First-principles data

1. cubic Li$_3$Ga (Fm$\bar{3}$m), -3.6% (110) biaxial strain: WC theoretical electronic band gap 0.00 eV
2. Ga4SeTe5 (R-3m), on the lattice of Sb4SeTe5: DFT-HSE06 theoretical electronic band gap 0.00 eV